monoclinic HfO2, pair made of Ca incorporated on the Hf sublattice and N incorporated on the O sublattice, charge +1, at a 3-fold site of O, C1 symmetry, local vibrational mode: the only one, mainly a stretch of O-N
functional: DFT (r2SCAN)
remark: its lab check passed, but had no case like this
ν_harm(¹⁵N) − ν_harm(¹⁴N) for isotopic substitution of the defect N: -25.4 cm-1
change in harmonic vibrational frequency on ¹⁸O labelling of one ¹⁶O lying 1.27 Å from the N of the defect: -34.5 cm-1

alpha-quartz SiO2 (P3221), B on Si's site next to S on O's site, charge -1, C1 symmetry, local vibrational mode: the 2nd highest of 2, in a phonon gap
functional: DFT (r2SCAN)
remark: its lab check passed, but had no case like this; may lie within the host's longitudinal optical band
isotopic shift Δν in the harmonic approximation (¹⁰B relative to ¹¹B at the B atom of the defect): 22.3 cm-1